First-principles data

Li2VSiO5 (P4/nmm) | r²SCAN+U and HSE06 | highest polar LO phonon frequency: 1064 1/cm
ilmenite-type MgTiO3 | r²SCAN | position of the strongest Raman peak: 717 1/cm | area percentage of the strongest Raman peak: 38 | Raman efficiency (strongest line): 370 ×10⁻⁹ per cm per sr | sum of the scattering efficiencies of all Raman lines: 980 ×10⁻⁹ per cm per sr | isotropic average of the electronic dielectric tensor: 4.38
K4BaSi3O9 (Ama2) | r²SCAN | na: 1.603 | refractive index for polarisation parallel to the b-axis: 1.605 | index of refraction for c-polarized light: 1.601
CaCu3Fe2Sb2O12 (Pn-3), at 300 K | r²SCAN+U | frequency below which phonons contribute 50% of κL in 100 nm grains: 86 1/cm | frequency below which phonons contribute 90% of κL in 100 nm grains: 207 1/cm
ErRhSi (Pnma) | r²SCAN | RMS atomic displacement (Si, a axis, 298 K): 0.071 Å | RMS atomic displacement (Si, b axis, 298 K): 0.069 Å | root mean square atomic displacement (Si, ∥ c, 298 K): 0.086 Å
SrMgSF2 (P4mm) | r²SCAN | maximum longitudinal piezoelectric stress coefficient: 1.14 C/m² | piezoelectric coefficient d33 maximized over crystal orientation: 47.8 pC/N | largest shear piezoelectric modulus d: 49.6 pC/N | absolute value of the hydrostatic piezoelectric charge coefficient: 16.5 pC/N | maximum g33 over all directions: 364 mV m/N | maximum piezoelectric coupling k² for the thickness mode: 23.9 %
BaPdTeO6 (P312), at 600 K | r²SCAN | phononic part of the thermal conductivity: 4.0 W m-1 K-1 | isotope-pure lattice thermal conductivity (LTC): 4.0 W m-1 K-1 | lattice thermal conductivity at a crystallite size of 100 nm: 3.4 W m-1 K-1 | lattice contribution to the thermal diffusivity: 1.6 mm²/s | ρc_v: 2.49 MJ/(m³ K) | specific-heat-weighted anharmonic phonon linewidth in percent of frequency: 1.8
Sr2PdO4 (Pbam) | r²SCAN | optical permittivity ε_opt: 5.76 | ionic permittivity: 7.34 | refr. index: 2.40 | birefringence: 0.534 | below-gap reflectance: 0.169 | electronic polarizability αe: 14.5 Å³ per formula unit
Ba3In2(PO4)4 (P21/c), at 600 K | r²SCAN | a-axis lattice thermal conductivity: 0.85 W m-1 K-1 | lattice contribution to the b-axis thermal conductivity: 0.95 W m-1 K-1 | LTC along the c-axis: 1.1 W m-1 K-1
GaAl3N4 (Pmn21), at 600 K | r²SCAN | a-axis lattice thermal conductivity: 49 W m-1 K-1 | lattice contribution to the b-axis thermal conductivity: 44 W m-1 K-1 | LTC along the c-axis: 49 W m-1 K-1
Nb3Si2 (P4/mbm) | r²SCAN | single-axis rms displacement u_rms (Nb, 298 K): 0.059 Å | single-axis rms displacement u_rms (Si, 298 K): 0.060 Å
AgCuHgSnS4 (I-4) | r²SCAN | pressure dependence ∂νi/∂P of the highest-frequency vibration: 7.2 cm-1/GPa | Grüneisen parameter γi of the highest-wavenumber mode: 1.39 | smallest Gruneisen parameter of phonon modes at 50 cm-1 and above: 0.3 | volumetric elastic modulus: 64 GPa
MnNiSi (Pnma) | r²SCAN | RMS atomic displacement (Mn, a axis, 298 K): 0.070 Å | RMS atomic displacement (Mn, b axis, 298 K): 0.072 Å | root mean square atomic displacement (Mn, ∥ c, 298 K): 0.068 Å | RMS atomic displacement (Ni, a axis, 298 K): 0.066 Å | RMS atomic displacement (Ni, b axis, 298 K): 0.065 Å | root mean square atomic displacement (Ni, ∥ c, 298 K): 0.064 Å
LaNb7O12 (P2_1/c) | r²SCAN with spin–orbit coupling (remark: The undoped crystal's own electrons and holes change the coefficient by 10 μV/K or more up to 10¹⁹ per cm³ at 600 K and up to 10²⁰ at 900 K, and the second set's often at heavier doping and lower temperature too. Those values hang on the gap, and on giving electrons and holes the same relaxation time. r2SCAN usually makes a gap too narrow. In the DFT code and without spin-orbit coupling, HSE06 gives these bands a gap of 1.21 eV) | carrier concentration n = p in the undoped material at 300 K: 9.9e+14 cm^-3 | carrier concentration n = p in the undoped material at 600 K: 1.1e+18 cm^-3 | carrier concentration n = p in the undoped material at 900 K: 1.5e+19 cm^-3
D022 NbPd3 (I4/mmm) | r²SCAN | Drude plasma frequency: 4.5 eV | root mean square electron velocity on the Fermi surface: 0.51 ×10⁶ m/s | logarithmic moment ωln of the Eliashberg function: 17 meV | Allen–Dynes root-mean-square phonon frequency ω2: 18 meV | product λ⟨ω²⟩ of electron-phonon coupling strength and mean-square phonon energy: 85 meV² | phonon energy at 50% of the integrated e-ph coupling strength λ: 18 meV
Au3SbS3 (R3c) | HSE06 with spin–orbit coupling | intrinsic Saa(900 K): -557 uV/K | thermopower S (undoped, c direction, 900 K): -687 uV/K